Simulation summary

Compound & Symmetry & System & Method & Remark & Result \\
\hline
Sn₂ZrTiO₆ & #160 & - & DFT (PBE) & - & hole mass (harmonic mean over directions) 0.709 m_e \\
iron(II) sulfide (FeS) & #129 & (001)-plane biaxial strain: -0.8% & r2SCAN+rVV10 & - & density of states within about 0.2 eV of the Fermi level 0.506 states/eV per atom; mean Fermi velocity 3.285 10⁵ m/s \\
titanium tribromide (TiBr₃) & - & ultrathin sheet & DFT (PBEsol) & - & work function 4.89 eV \\
AlBNAs & #160 & (101̄0)-plane biaxial strain: -2.25% & PET-OMat-S (machine-learned potential) & - & volume 12.2 Å³ per atom \\
ordered Si₀.₅Ge₂.₅Sb₄ & #6 & - & PET-MAD-S 1.6 (machine-learned potential) & - & lowest optical phonon at the zone centre (negative if imaginary) -39.02 cm⁻¹ \\
zinc tin nitride (ZnSnN₂) & #187 & - & DFT-LDA & - & density of states within about 0.2 eV of the Fermi level 0.238 states/eV per atom \\
LiPt₂S₃ & #166 & - & PET-OMAD-S (machine-learned potential) & - & volume 18.4 Å³ per atom \\
LiH₄GaO₄ & #10 & - & HSE06@PBE & - & calculated band gap 5.09 eV \\
Ti₃TaAl₈ & #44 & (010)-plane biaxial strain: -1% & DFT (PBEsol) & - & lattice constant a 3.890 Å; lattice constant b 3.970 Å; lattice constant c 23.95 Å; density 4.852 g/cm³; mean distance to the nearest neighbour 2.697 Å; shortest distance from Ta to its first shell of neighbours 2.720 Å \\
LiPt7 & Fm-3m & - & DFT (PBE) & - & density of states within about 0.2 eV of the Fermi level 1.239 states/eV per atom \\
ordered Sn₀.₂₅Si₀.₇₅O₂ & #42 & - & DFT (PBE) & - & lattice constant a 5.453 Å; lattice constant b 13.04 Å; lattice constant c 13.72 Å; density 2.252 g/cm³; mean distance to the nearest neighbour 1.642 Å \\
Bi₅SbSe₂Te₇ & #156 & (0001)-plane biaxial strain: +1% & PBEsol+D3(BJ) & doubtful: the gap is so narrow that the bands may be crossed or inverted & calculated band gap 0.10 eV \\
InGa₅P₃As₃ & #8 & (001)-plane biaxial strain: -1.5% & r2SCAN meta-GGA & - & electron effective mass 0.13 electron masses \\
PbZnSe₂ & #160 & keeping the PbCdSe₂ lattice & HSE06@PBE & - & calculated smallest direct gap 1.501 eV \\
GaSbSTe2 & - & sheet & HSE03 & - & calculated smallest direct gap 1.072 eV \\
Heusler LaAg₂In & - & (110)-plane biaxial strain: +2.25% & RPBE & - & density of states within about 0.2 eV of the Fermi level 0.421 states/eV per atom; mean Fermi velocity 5.792 10⁵ m/s \\
Sr₂TiSnO₆ & #87 & uniaxial strain ε = -0.75% along [001] & PET-MAD-S 1.6 (machine-learned potential) & - & volume 12.6 Å³ per atom \\
Ag₂InScO₄ & #164 & +2% biaxial (0001) strain at constant perpendicular cell length & PET-MAD-S 1.6 (machine-learned potential) & - & energy relative to the unstrained cell 8.816 meV/atom; mean in-plane stress, positive in tension 4.753 GPa \\
Sc₅Y₂N₇ & #12 & - & PET-OMAD-S (machine-learned potential) & - & shear modulus (Hill average) 145.2 GPa; Young's modulus (Hill average) 346.3 GPa \\
Ga₅AlSbAs₅ & #6 & - & DFT (PBE) & - & density 4.861 g/cm³; mean distance to the nearest neighbour 2.500 Å; lattice constant a 7.146 Å; lattice constant b 4.126 Å; lattice constant c 10.10 Å; β of the conventional cell 90.02 ° \\
Y₂CaSe₄ & #227 & - & r2SCAN meta-GGA & - & lowest optical phonon at the zone centre (negative if imaginary) 50.08 cm⁻¹ \\
SnGe3Se2S2 & Pm & +3% biaxial strain in the (001) plane, other dimensions held & GLLB-SC & - & calculated smallest direct gap 1.917 eV \\
BaFe₂Cr₂O₈ & #148 & - & r2SCAN meta-GGA & - & largest spin moment on one atom 4.030 μB \\
MoGa & #198 & - & r2SCAN meta-GGA & - & formation energy 0.06 eV per atom \\